Computed values

GaN:Er (16.7 cat%), layered hexagonal structure with the layers fixed flat (stress-free, Ga40Er8N48 SQS supercell, one configuration) was studied in LDA (remark: not checked against measurements), where its lattice constant a equals 3.392 Å and its lattice constant c equals 4.663 Å. Within ωB97M-V/SMD//B3LYP-D4 with no outer waters, the aqueous conversion of [Fe(NH3)2(OH)(H2O)3]²⁺ (octahedral, sextet) to [Fe(NH3)2(OH)(H2O)2]²⁺ (trigonal bipyramidal, sextet) (balanced with H2O(l)) (remark: not checked against measurements) is found to have a standard Gibbs energy change at 25 °C of 24.9 kJ/mol. the gas-phase dissociation RuF5 → RuF4 + F was studied in r2SCAN-D4//ωB97X-D3(BJ) (remark: not checked against measurements), where its bond dissociation energy at 0 K equals 3.04 eV. An Al vacancy (V_Al) in niobium trialuminide (Al3Nb) in I4/mmm, tetragonal (Al3Ti-type structure) was studied in PBEsol + transition-state theory with r2SCAN vibrations (remark: the same calculation in r2SCAN missed its lab check on diffusion in compounds), where its log10 of the defect's own diffusion coefficient in cm²/s at 300 °C (in the basal plane) equals -9.3.